Computed values

Formula  Case  Theory  Remark  Result
RuCp2 adsorbed on fluorinated bixbyite Y2O3(111), with 9.3 F per nm²  molecular adsorption, coverage 0.52 nm⁻²  r2SCAN+rVV10  one of several forms of this termination  net Bader charge on the adsorbate 0.05 e; vacuum level shift on adsorption -0.37 eV
Ir(EtCp)(cod) adsorbed on Ir(111) precovered with 5.6 CO per nm²  1.61 nm² cell, cod: 1,5-cyclooctadiene  rev-vdW-DF2  -  net Bader charge on the adsorbate 0.51 e; work function change on adsorption -1.45 eV; highest harmonic wavenumber of the adsorbate 3138 cm-1